Compound	Space group	Case	Theory	Remark	Result
Sr2Zn3Al5	P-4m2, No. 115	biaxial ε∥ = -3%, (110) plane	HSE06	doubtful	DOS within ~0.2 eV of EF 0.302 states/eV per atom
TiRuRhB	F-43m, No. 216	-	r2SCAN	-	DOS within ~0.2 eV of EF 0.112 states/eV per atom; G_Hill 97.69 GPa; polycrystalline Young's modulus (Hill) 261.0 GPa; second-order elastic constant C11 444.9 GPa; second-order elastic constant C12 175.6 GPa; second-order elastic constant C44 78.63 GPa